First-principles data

Within r2SCAN+rVV10, R-3m Sr2NBr(10-14) on Pnma Sb2Se3(101) is found to have a work of separation of 0.66 J/m², a shortest distance across of 2.00 Å and an interface dipole of -3.17 eV.
Within r2SCAN+rVV10 with HSE06 band edges, the interface between Sb(0001) and ThO2(110) is found to have an electron barrier of 4.78 eV.
Within r2SCAN, crystalline AuMo on a ZrO2 substrate, with 4.5 O/nm² at the interface (remark: a learned potential made the glass) is found to have a work function of the parted electrode of 5.835 eV and a unrelaxed work of separation of 2.300 J/m².
a TiB/β-Ga2O3(010) Schottky junction was studied in r2SCAN with HSE06 band edges (remark: this method failed its lab check), where its electron barrier equals 0.03 eV and its hole barrier equals 4.15 eV.
Within r2SCAN with HSE06 band edges, crystalline Cr3Ir on an Al2O3 substrate, with 2 O/nm² at the interface (remark: a learned potential made the glass; doubtful) is found to have a hole barrier of 3.736 eV.
Within r2SCAN+rVV10 with HSE06 band edges, tetragonal CdSnP2(110) on top of tetragonal CdSnAs2(110) (remark: not checked against measurements) is found to have a valence offset (film less substrate) of -0.44 eV and a conduction offset (film less substrate) of 0.57 eV.
a MoSeS/PtSe2 van der Waals heterostructure was studied in r2SCAN+rVV10 with HSE06 band edges, where its electron barrier from the lower sheet into the upper equals -0.226 eV.
Within r2SCAN with HSE06 band edges, a Re/Si(110) Schottky junction is found to have an electron barrier of 0.48 eV and a hole barrier of 0.64 eV. Measurements on Re on Si find a Schottky barrier for electrons of 0.75 eV (lightly doped n-type, diode saturation current).